the gas-phase abstraction Ir(MeCp)(chd) + O → Ir(cyclo[C(CH2)CHCHCHCH])(chd) + OH, chd: 1,3-cyclohexadiene by ωB97M-V//ωB97X-D3(BJ) (remark: this method missed its lab check on activation energies; a lower saddle may exist) => ΔH‡ (298 K, triplet path, vs. separated reactants) 7.2 kJ mol⁻¹